Calculated properties

orthorhombic RbSrCl3 in Pnma was studied in PET-MAD-S 1.6 (machine-learned potential), where its atomic volume equals 33.6 Å^3/atom.
Within MACE-MPA-0 (machine-learned potential), Hf2AgAuCu8 in P-4m2 is found to have an atomic volume of 14.0 Å^3/atom.